DFT results

cesium hexachlororhenate (Fm$\bar{3}$m), Te replacing Cl, 1 of 24 replaced; GGA-PBEsol; substitution energy 2.48 eV
hafnium silicon telluride (P4/nmm), Br replacing Te, 1 of 8 replaced; r2SCAN+D3(BJ); substitution energy -0.66 eV